crystal & symmetry & system & functional & remark & result \\
\hline
HfZr2Se6 & P-31c & - & SG4 & doubtful: it includes the strain energy of another functional's geometry & formation energy -1.3 eV atom⁻¹ \\
AuIn3As2S2 & P-4m2 & on the lattice of AgIn3As2S2 & BEEF-vdW & - & calculated band gap Eg 0.0 eV \\
CaMgZr2O6 & Pmn21 & - & DFT (PBEsol) & - & volume 12 Å^3/atom \\
Rb2VI5Br & I4mm & - & DFT (PBEsol) & - & formation energy -1.1 eV atom⁻¹ \\
Mg7S5Se2 & R-3m & (0001) biaxial strain, ε = -2.4% & MACE-MPA-0 (machine-learned potential) & - & energy difference ΔE with respect to the unstrained lattice 11.07 meV/atom; mean in-plane stress (negative in compression) -4.175 GPa \\
TiV3Mo8 & P-4m2 & - & DFT (PBEsol) & - & net spin moment 0.1 μB per atom \\
CaCuSb2 & P4/nmm & - & DFT-LDA & - & DOS within ~0.2 eV of EF 0.447 states/eV per atom \\
Nb3B2 & P4/mbm & -1.2% biaxial strain in the (001) plane & r2SCAN meta-GGA & - & volume 12 Å^3/atom \\
NiCo2TiO6 & R3 & - & DFT (PBEsol) & - & elastic stiffness constant C44 111.5 GPa; Voigt-Reuss-Hill Poisson ratio ν_VRH 0.332; aggregate compressional wave velocity VP 7.917 km s⁻¹; polycrystalline transverse sound velocity 3.971 km s⁻¹; θD^el 637.5 K \\
DyCuOSe & P4/nmm & (100) biaxial strain, ε = -0.75% & MACE-MPA-0 (machine-learned potential) & - & energy difference ΔE with respect to the unstrained lattice 0.846 meV/atom; mean in-plane stress (negative in compression) -1.099 GPa \\
Mo4Ru6CoNi & Cm & +1.5% [001] uniaxial strain & optB88-vdW & - & DOS within ~0.4 eV of EF 1.053 states/eV per atom \\
BeHg2ZnTe4 & P-4m2 & - & DFT (PBEsol) & - & volume 29 Å^3/atom \\
InGeTe3 & P21/m & - & DFT (PBEsol) & - & formation energy -0.1 eV atom⁻¹ \\
C18H14O2Se2 & P-1 & (001) biaxial strain, ε = +3% & r2SCAN50 & - & calculated minimum direct band gap 4.050 eV \\
Cd3Zn5S4Se4 & P3m1 & pressurized to 4 GPa & r2SCAN meta-GGA & - & calculated minimum direct band gap 1.347 eV \\
IrRhGe4 & P4/mmm & - & MS-B86bl & - & DOS within ~0.2 eV of EF 0.399 states/eV per atom \\
Sc2Se2Te & Immm & (001) biaxial strain, ε = -0.5% & HSE06 hybrid DFT & - & calculated minimum direct band gap 2.088 eV; directionally averaged hole effective mass (harmonic mean) 0.246 m₀; energy difference ΔE with respect to the unstrained lattice 0.527 meV/atom; mean in-plane stress (negative in compression) -0.629 GPa \\
Y5CoLi4 & P4/mmm & - & HSE06 hybrid DFT & - & net spin moment 0.1 μB per atom \\
KRb3Li4Te4 & I4mm & -1.5% biaxial strain in the (001) plane & PET-MAD-S 1.6+D3(BJ) (machine-learned potential) & - & volume 30 Å^3/atom \\
MgSn3N4 & Pm-3m & - & r2SCAN meta-GGA & - & volume 13 Å^3/atom \\
MgCuHfO4 & Imma & - & DFT (PBEsol) & - & volume 12 Å^3/atom \\
Zr2TiGa3 & P4/mmm & - & HSE12s & - & DOS within ~0.2 eV of EF 0.675 states/eV per atom \\
Li3BiSe4 & I4/mmm & - & PET-MAD-S 1.6 (machine-learned potential) & - & volume 22 Å^3/atom \\
Ta2Mo2S7Te & P3m1 & +0.5% [1-100] uniaxial strain & rev-vdW-DF2 & - & volume 20 Å^3/atom \\
Hf2Pt2S3Se5 & P3m1 & - & r2SCAN+D3(BJ) & - & formation energy -1.1 eV atom⁻¹ \\
Pd9NiAg2 & P4/mmm & (001) biaxial strain, ε = -3% & TM & doubtful: the k-mesh, or the interpolation on it, may be too coarse & maximum local spin moment 0.911 μB \\
TaWN2 & Imm2 & - & r2SCAN+SOC & - & DOS within ~0.2 eV of EF 0.346 states/eV per atom \\
CeRu2As2 & I4/mmm & - & PET-OMat-S (machine-learned potential) & - & volume 18 Å^3/atom \\
MgCdHg2Te4 & I-42m & - & DFT (PBEsol) & - & lowest zone-centre optic mode frequency (negative when imaginary) 23.82 cm⁻¹ \\
ordered Ba0.5Sr0.5Cl2 & P4/mmm & (110) biaxial strain, ε = +1.6% & PBE0 & - & calculated minimum direct band gap 7.124 eV \\
ScInTa2O8 & P2 & - & HSE06+BSE & - & binding energy E_bind of the lowest momentum-direct exciton 0.669 eV; refractive index at λ = 589 nm from the Bethe–Salpeter equation 2.202 \\
molybdenum monocarbide (MoC) & P-6m2 & fixed VC cell & r2SCAN meta-GGA & - & average distance from each atom to its closest neighbor 2.109 Å; ⟨dNN⟩ (Mo site, 6-fold coordination) 2.109 Å \\